With PBE0-D3(BJ)//ωB97X-D3(BJ), we obtain for the gas-phase dissociative electron attachment e⁻ + Ga(NEtMe)2 → Ga(NEtMe) + NEtMe⁻ (remark: not checked against measurements) a thermochemical threshold energy at 0 K of 0.48 eV. With ωB97M-V//ωB97X-D3(BJ), we obtain for the gas-phase dissociative electron attachment e⁻ + MoCpMe2 → MoMe2 + Cp⁻ (remark: not checked against measurements; a ground state's spin is unsure) a thermochemical threshold energy at 0 K of 1.56 eV. With CCSD(T)//ωB97X-D3(BJ), we obtain for the gas-phase dissociative ionization e⁻ + GaMe2(SH) → GaMe2⁺ + SH + 2 e⁻ (remark: not checked against measurements) a thermochemical threshold energy at 0 K of 9.81 eV. Calculations on the gas-phase dissociative ionization e⁻ + In(C5Me5)Me → InMe + C5Me5⁺ + 2 e⁻ with PBE0-D3(BJ)//ωB97X-D3(BJ) (remark: not checked against measurements) yield a thermochemical threshold energy at 0 K of 7.65 eV. With CCSD(T)//ωB97X-D3(BJ), we obtain for the gas-phase dissociative ionization e⁻ + CF3CH2 → CF3CH + H⁺ + 2 e⁻ (parent molecule: 2,2,2-trifluoroethyl radical) (remark: not checked against measurements) a thermochemical threshold energy at 0 K of 18.38 eV. Calculations on the gas-phase dissociative ionization e⁻ + iPrNH2 → CH3CHNH2 + CH3⁺ + 2 e⁻ (parent molecule: isopropylamine) with r2SCAN-D4//ωB97X-D3(BJ) yield a thermochemical threshold energy at 0 K of 13.25 eV. With PBE0-D3(BJ)//ωB97X-D3(BJ), we obtain for the gas-phase dissociative electron attachment e⁻ + AcOtBu → (CH3)3COCO⁻ + CH3 (parent molecule: tert-butyl acetate) (remark: not checked against measurements) a thermochemical threshold energy at 0 K of 2.84 eV. With PBE0-D3(BJ)//ωB97X-D3(BJ), we obtain for the gas-phase dissociative electron attachment e⁻ + CFBr → CF⁻ + Br (remark: not checked against measurements) a thermochemical threshold energy at 0 K of 2.18 eV.